Calculated properties

Crystal, Case, Theory, Remark, "Reaction energy, E(products) − E(reactants) [eV]", ΔEr (product at best site found) [eV]
clean Pt(111), "reaction OH* → O* + H* (ligand's decomposition on a metal; following H2O → OH* + H), in-plane supercell area 1.07 nm²", rev-vdW-DF2//r²SCAN+rVV10, not checked against measurements; its electronic state is in doubt, 0.29, 0.03